Computed values

According to rVV10, monoclinic PbCdI₄ (space group C2/m, monoclinic) has a min. optical phonon freq. at Γ (imag. as negative) of 29.06 cm-1.
At the r2SCAN level, a neutral Pd-on-Au antisite (next to 5 Au and 5 Zr) in Zr2PdAu3 (space group P4mm) (24-atom cell, from the pure elements) shows a ΔEf of -0.5 eV.
At the r2SCAN level, monoclinic Ba₂AlSiP (space group P2₁/m, monoclinic) shows a hole effective mass mh* harmonically averaged over directions of 0.306 m_0.
According to HSE06, a (1 1 0)-oriented monoclinic PdAu₂Sn₂Sb₂ surface (space group C2/m, monoclinic) (3.9 Å film) (remark: doubtful: it includes the strain energy of another functional's geometry) has a γ_surf of 0.6 J/m^2.
According to PET-OMAD-S (machine-learned potential), Y3C (space group Immm) has a mean atomic volume of 25 Å³ per atom.
At the PBEsol level, CsFeMo2O8 (space group P-3) (remark: not the ground state) shows a highest spin moment of any atom of 3.888 μ_B.
According to HSE06+D3(BJ), hexagonal W₃MoS₂Se₆ (space group P6̄m2, hexagonal) has a calculated largest energy gap near the Fermi level of 1.052 eV and a calculated energy separation between the highest filled and lowest empty states of 1.052 eV.
According to vdW-DF-cx, a La-for-Y substitution in tetragonal Y₂IrPt₃Al₄ (space group P4̄m2, tetragonal) (1 in 8) has a DOS within ~0.4 eV of EF of 0.554 states/eV per atom.
According to SevenNet-0 (machine-learned potential), a neutral N interstitial in tetragonal La₃Ni₂N₃P₂ (space group I4/mmm, tetragonal) (50-atom cell, from the pure elements) has a ΔEf of -0.1 eV.
At the MACE-MPA-0 (machine-learned potential) level, monoclinic HfZrO (space group P2/m, monoclinic) shows a mean atomic volume of 16 Å³ per atom.
According to r²SCAN+SOC, a (1 1 0)-oriented orthorhombic Ag₂Cu₃Al₈ surface (space group Cmmm, orthorhombic) (20.5 Å film) (remark: doubtful) has a workfunction of 4.4 eV.
According to r2SCAN, hexagonal LaPd₂Ga (space group P6₃/mmc, hexagonal) has a DOS within ~0.2 eV of EF of 0.508 states/eV per atom.
According to AM05, L12-ordered CrPt₃ (remark: doubtful: it includes the strain energy of another functional's geometry) has a formation energy of -0.2 eV per atom.
According to HSE06, a Rb-for-Cs substitution in tetragonal Cs₂PdCl₄ (space group P4/mmm, tetragonal) (8.33% Rb) has a unit-cell edge length a of 7.585 Å, a length of lattice vector c of 4.671 Å, a mean dopant-site bond length (CN = 8) of 3.488 Å and an atomic volume change ΔΩ/Ω0 of -1.015 %.
At the HSE06 level, a neutral Ti vacancy in LaTi2Ir2 (space group I4/mmm) (25-atom cell) shows a DOS within ~0.4 eV of EF of 0.725 states/eV per atom.
According to HSE06, a neutral Cr-on-Ag antisite in rhombohedral Ag₂Cr₃TaS₈ (space group R3̄m, rhombohedral) (28-atom cell) has a calculated energy separation between the highest filled and lowest empty states of 0.181 eV, a total magnetic moment per cell of 23 μ_B and a highest spin moment of any atom of 3.902 μ_B.
At the PBEsol level, a (1 0 0)-oriented tetragonal BaPdTe surface (space group I4₁md, tetragonal) (9.2 Å film) shows a γ_surf of 0.8 J/m^2.
According to HSE06, CrIr2Rh (space group I-4m2) (remark: doubtful: it includes the strain energy of another functional's geometry) has a formation energy of -0.1 eV per atom.
At the r²SCAN+D3(BJ) level, La5Ag4Zn (space group P4/mmm) shows a DOS within ~0.4 eV of EF of 0.951 states/eV per atom.
At the TASK level, the (110) surface of BaCaCdAs2 (space group Cmc21) (8.6 Å film) shows an ionisation energy of 2.8 eV.
According to LAK, a (0 1 0)-oriented monoclinic In₃AlN₃P surface (space group Cm, monoclinic) (3.6 Å film) has a workfunction of 4.4 eV.
According to r2SCAN, hexagonal Pt₂AuCu (space group P6₃/mmc, hexagonal) has a DOS within ~0.2 eV of EF of 0.466 states/eV per atom.
According to PBEsol, a neutral As-on-Se antisite (site 2 of 3) in monoclinic Y₆AsSe₅ (space group C2/m, monoclinic) (36-atom cell) has a DOS within ~0.4 eV of EF of 0.428 states/eV per atom.
According to r2SCAN, an Y-for-Pt substitution in sudovikovite (PtSe₂) (1 in 9) has a DOS within ~0.4 eV of EF of 0.230 states/eV per atom.
At the HSE06+D3(BJ) level, a neutral Cl-on-Br antisite (site 1 of 2) in triclinic SbBrCl₃ (space group P1, triclinic) (30-atom cell) shows a calculated energy separation between the highest filled and lowest empty states of 2.368 eV.
According to HSE06+D3(BJ), a vanadium-for-Ta substitution in trigonal Hf₂TaS₄Te₂ (space group P3m1, trigonal) (1 in 4) has a DOS within ~0.4 eV of EF of 0.199 states/eV per atom, a DOS spin polarization near EF of -0.36 %, a total magnetic moment per cell of 2.994 μ_B and a highest spin moment of any atom of 2.365 μ_B.
At the r²SCAN+D4 level, monoclinic Cd₂Hg₂SeTe₃ (space group Pm, monoclinic) (remark: doubtful: it includes the strain energy of another functional's geometry) shows a formation energy of -0.4 eV per atom.
At the HSE06 level, a neutral Ag vacancy (6-fold site) in SrAg5 (space group F-43m) (24-atom cell, Ag-rich) (remark: doubtful: it includes the strain energy of another functional's geometry) shows a ΔEf of 0.5 eV.
According to SevenNet-0 (machine-learned potential), a B-for-Si substitution (site 11 of 11) in monoclinic Ge₅Si₁₁ (space group Cm, monoclinic) (1 in 22) has an energy of substitution of 0.7 eV.
According to r2SCAN, tetragonal FeCoGa (space group I4mm, tetragonal) has a magnetization M of 1.4 μB/atom.
According to B1WC, Cd2ZnS2Se (space group Cm) has a calculated largest energy gap near the Fermi level of 1.768 eV and a calculated energy separation between the highest filled and lowest empty states of 1.768 eV.
According to vdW-DF-C09, I substituting for Se in Al2GeSe (space group I-42d) (1 in 10) has a calculated largest energy gap near the Fermi level of 1.112 eV and a calculated energy separation between the highest filled and lowest empty states of 0.000 eV.